DFT results

According to r²SCAN, WIn2Ba3O9 (Immm, No. 71) has an optical dielectric constant of 4.48, an ionic dielectric constant ε_ion of 26.1, a refractive index of 2.12, a double refraction of 0.005, a R (below Eg) of 0.128 and an αe of 27.8 Å³ per formula unit.
According to HSE06+SOC, LaMgSn2 (I-42m) has a 300 K intrinsic carrier concentration of 3.6e+20 per cm³, a 600 K intrinsic carrier concentration of 4.1e+20 per cm³ and a 900 K intrinsic carrier concentration of 4.8e+20 per cm³.